Simulation summary

According to DFT-r2SCAN, SrPF (Cmcm) has a σ_abs/V for a small spherical nanoparticle in water at λ = 400–700 nm of 17 μm²/μm³ and a σ_abs/V for a small spherical nanoparticle in water at λ = 700–1350 nm of 7.3 μm²/μm³.
At the r2SCAN+rVV10 level, Sc2SbTe (R3m) shows a σ_abs/V for a small spherical nanoparticle in water at λ = 400–700 nm of 13 μm²/μm³ and a σ_abs/V for a small spherical nanoparticle in water at λ = 700–1350 nm of 6.4 μm²/μm³.